First-principles data

[ωB97M-V//ωB97X-D3(BJ)] TiF₂Cl⁺ + Cl dissociation pathway of isolated TiF₂Cl₂⁺ (remark: not checked against measurements): ΔE_diss(0 K) = 1.57 eV
[ωB97M-V//ωB97X-D3(BJ)] H⁻ + Se(SH) dissociation channel of isolated SeH(SH)⁻ (remark: not checked against measurements): ΔE_diss(0 K) = 2.96 eV
[ωB97M-V//ωB97X-D3(BJ)] gas-phase dissociation SnCl3(SMe)⁺ → SnCl2(SMe) + Cl⁺ (remark: not checked against measurements): ΔE_diss(0 K) = 7.22 eV
[ωB97M-V//ωB97X-D3(BJ)] the gas-phase dissociation W(NtBu)(NMe2)⁺ → W(NMe2) + NtBu⁺ (rearranged) (remark: not checked against measurements; a ground state's spin is unsure; spin-contaminated): ΔE_diss(0 K) = 4.98 eV